crystal, space group, case, experimental value, functional, remark, result
Sr2AgO3, Cmcm, -, -, "r2SCAN with independent particles and HSE06's gap, at long wavelengths", -, long-wavelength birefringence in the independent-particle approximation 0.306; static refractive index in the independent-particle approximation 2.43
Zn4W4Mo3N14, No. 187, temperature: 300, -, r2SCAN meta-GGA, -, "κ_L (avg., isotopically pure, 300 K, r2SCAN-BTE) 19.44 W/(m·K); 4-phonon to total scattering rate ratio for heat-carrying modes (phonon BTE, r2SCAN, 300 K) 16.1 %; MFP below which phonons contribute 50% of κ_lat at 300 K (r²SCAN, BTE) 24.9 nm; r2SCAN isotope effect P = (κ_pure − κ_nat)/κ_nat on the lattice thermal conductivity at 300 K 12.1 %"
ZnMnS2, No. 122, -, -, "r2SCAN with the gap of HSE06, with independent particles", -, optical constant k of the film at 193 nm 1.21; thin-film refractive index (n) at λ = 193 nm 2.25
Na2ZnSn5, C2, -, -, r2SCAN meta-GGA, -, volume 28.4 A^3/atom
Sr2Ca2Dy2NiAl2O11, No. 12, -, -, "r2SCAN, harmonic", -, "r2SCAN-calculated lowest optical vibrational frequency at Γ (minus sign for imaginary modes) 91 1/cm; r2SCAN maximum zone-center phonon frequency without the nonanalytic correction 868 1/cm; lowest cell-doubling phonon frequency (r2SCAN, negative if imaginary) 38 1/cm; largest imaginary phonon frequency (r2SCAN, given as negative, 0 if none) 0 1/cm; upper limit of the r2SCAN phonon spectrum 900 1/cm; r2SCAN phonon frequency averaged over all modes 342 1/cm"
Rb2Cu2SeS, P-6m2, -, -, r2SCAN+rVV10, -, net spin moment 0.00 μB per atom
Li2HgSiTe4, No. 121, temperature: 300, -, r2SCAN+rVV10, -, "largest principal value of the r2SCAN BTE lattice thermal conductivity tensor at 300 K 1.59 W/(m·K); κ_L (avg., isotopically pure, 300 K, r2SCAN-BTE) 1.44 W/(m·K); 4-phonon to total scattering rate ratio for heat-carrying modes (phonon BTE, r2SCAN, 300 K) 25.3 %; MFP below which phonons contribute 50% of κ_lat at 300 K (r²SCAN, BTE) 12.1 nm; κ_ph,a (300 K, r2SCAN BTE) 1.59 W/(m·K); b-axis lattice thermal conductivity at 300 K from the Boltzmann transport equation with r2SCAN 1.59 W/(m·K)"
(OF3)(PF6), No. 173, -, -, r2SCAN+rVV10, -, formation energy -1.47 eV atom⁻¹
K2NiO2, No. 71, temperature: 300, -, HSE06 hybrid DFT, -, BTE-predicted c-direction phonon thermal conductivity κ_ph at 300 K in HSE06 17.20 W/(m·K)
calcium peroxide (CaO2), No. 15, -, "CaO2 (CaC2 type, I4/mmm): formation enthalpy -157.5 kcal/mol (298 K)", r2SCAN meta-GGA, -, formation energy -2.16 eV atom⁻¹
Pb2HfSe4, No. 55, "temperature: 900, bands: hse06, carriers: electrons, doping: 19", -, phonons at Γ and the response to a field (r2SCAN+rVV10), -, static dielectric constant ε_s (AMSET input) 36.1; effective polar phonon frequency in energy units 18 meV
CoScTe, No. 216, -, -, "r2SCAN with the gap of HSE06, with independent particles", -, optical constant k of the film at 365 nm 2.75; thin-film refractive index (n) at λ = 365 nm 3.98
Os8Al4Ge3Si6(0 0 1) surface, No. 9, -, -, DFT (PBEsol), may be polar, surface energy 2.07 J m-2
Ba4PdAs2, No. 166, -, -, Boltzmann equation in r2SCAN+rVV10, "without scattering by electrons; metallic, and in good metals electrons carry most of the heat; the lattice part leaves out scattering by electrons, so may be too high", "max-to-min anisotropy ratio of the phonon thermal conductivity at 300 K from r²SCAN BTE calculations 1.08; κ_lat along the lowest-conductivity axis (T = 300 K, BTE, r²SCAN) 1.01 W/(m·K); orientation-averaged phonon thermal conductivity at 300 K from r²SCAN Boltzmann transport calculations 1.06 W/(m·K)"
K2ZnSiS4, No. 15, -, -, HSE06 hybrid DFT, -, volume 26.9 A^3/atom
chalcopyrite copper gallium sulfide, No. 122, "bands: hse06, direction: fastest, kelvin: 300, field: 100, length: 50", -, ensemble Monte Carlo (on r2SCAN's valleys corrected by HSE06), -, average electron transit velocity for the first 50 nm traveled in a 100 kV/cm field 2.68 10⁷ cm/s; electron drift mobility in the field direction from Monte Carlo simulation 1100 cm²/(V s)
BaPr3Cu4, No. 166, element: Ba, -, "a learned potential, harmonic, on a structure that the potential relaxed and DFT didn't", -, "lowest zone-center optical phonon frequency (MLIP, imaginary shown as negative) 31 1/cm; highest Γ-point phonon frequency without LO-TO splitting (machine-learning potential) 209 1/cm; phonon ω_min over cell-doubling q (ML potential, < 0 if imaginary) 13 1/cm; most negative phonon frequency (MLIP, 0 if no imaginary modes) 0 1/cm; phonon ω_max (MLIP) 223 1/cm; average vibrational frequency calculated with a machine-learned force field 108 1/cm"
TbFe6Ge4(10-11) surface, No. 166, -, -, r2SCAN meta-GGA, -, work function φ 3.47 eV
LiBe2BO4, No. 31, -, -, r2SCAN meta-GGA, -, net spin moment 0.00 μB per atom
α-germanium telluride, -, "temperature: 300, bands: hse06, carriers: holes, doping: 19", -, perturbation theory (r2SCAN), -, ε_∞ (AMSET input) 36.9
NaNiGa2Al4, No. 123, -, -, DFT (PBEsol), -, electron-phonon resistivity at 300 K along the direction of highest conductivity 9.00 μΩ-cm; resistivity anisotropy ρ_max/ρ_min 1.80; ρ_ph(77 K) from Ziman's resistivity formula 1.37 μΩ-cm; phonon-limited TCR at 300 K 0.381 % per K; τ_Drude(300 K) 13.7 fs; unscreened plasma energy ħω_p calculated with the PBEsol functional 5.82 eV
Cs2Tl8Al10HfGe9O40, No. 81, -, -, HSE06 hybrid DFT, -, high-frequency dielectric constant 2.67; lowest zone-center optical phonon frequency 17 1/cm; highest phonon frequency at Γ with the non-analytical term correction 976 1/cm
Cs2MnSnO4, No. 29, -, -, r2SCAN+U, -, largest atomic magnetic moment 4.03 μ_B; magnetization 0.00 T; E(lowest non-FM order) − E(FM) -3 meV per magnetic atom
W2ReTc, Fm-3m, -, -, DFT (PBEsol), -, calculated density 18.00 g/cm³; energy above the lowest-energy combination of other phases 87 meV per atom; density of states at the Fermi energy 0.94 per eV per atom
SrRhO3, Pnma, -, -, r2SCAN meta-GGA, -, formation energy -1.84 eV atom⁻¹
Ba2BiNbO6, No. 12, ISPIN = 1, -, HSE06 hybrid DFT, -, formation energy -2.50 eV atom⁻¹
Ta2OsIr3Zn2, No. 134, -, -, "Meep, on r2SCAN", -, ER of the wire-grid polarizer (WGP) at 365 nm 45.2 dB; transmission of the wire grid at 365 nm 61 %
CuBeO2, No. 131, "temperature: 300, mass of: Be, mass: 27.0", -, "Boltzmann equation in the hybrid HSE06, with Be's mass set to 27", without scattering by spins, "κ_L along b at 300 K (BTE, HSE06, one element's mass modified) 70.31 W/(m·K); κ_lat,c (300 K, BTE, HSE06, mass substitution on one element) 38.34 W/(m·K)"
InTaSe2, P-6m2, -, -, r2SCAN meta-GGA, -, volume 23.9 A^3/atom
CsTl3Sn4S6(01-12) surface, No. 146, -, -, r2SCAN+rVV10, perhaps lowered by a distortion, surface energy 0.29 J m-2
FeAuO2, P63/mmc, "double counting: following, bands: pbesol, kelvin: 600, wavelength: 633", -, PBEsol+DMFT at 600 K with no U on the anions, -, DMFT-calculated reflectivity R at λ = 633 nm 32 %; α(633 nm) from DMFT 4.0 per μm; photon energy at which an insulator's DMFT absorption coefficient reaches 5 μm⁻¹ 2.0 eV; solar-weighted absorptance of the 200-nm-thick insulator film from dynamical mean-field theory 42 %
ordered In0.4Al0.6As, No. 44, -, -, r2SCANh, -, static dielectric constant 11.4